Simulation summary

Formula  Space group  Theory  Electronic DOS at the Fermi energy [per eV per atom]
YRh3Zn2  P6/mmm  r²SCAN  0.57